With transition-state theory on optB88-vdW//r2SCAN+rVV10, we obtain for the reaction [C5H15N2Si]* + Ru(tmm)(CO)3 → [C5H15N2Si]Ru(tmm)(CO)2* + CO (Ru(tmm)(CO)3 = tricarbonyl(trimethylenemethane)ruthenium) at a full inhibitor layer of tris(dimethylamino)(methyl)silane (bound by SiMe(NMe2)3 + H* → SiC5H15N2* + C2H7N; 0.7 per nm²) on methylated amorphous SiO2 (a model of SiOCH), with 2.8 Si-CH3 and 1.4 OH per nm² (1.45 nm² cell, gas at 10 Pa) (remark: not checked against measurements; an unconfirmed saddle; one patch of a glass that a learned potential made; the slab may have a lower form; with estimated vibrations) a log10 of the forward rate constant from the adsorbed state (s⁻¹) at 250 °C of -6.1.